Simulation summary

formula, space group, system, theory, remark, magnetic moment [Bohr magnetons per atom]
PtNi3O6, "R3, No. 146", "under biaxial strain of +3% in the (0001) plane, other dimensions fixed", GGA-PBEsol, -, 0.00
Cu2SnGeO6, "Pmm2, No. 25", -, HSE06+D3(BJ), not the ground state, 0.20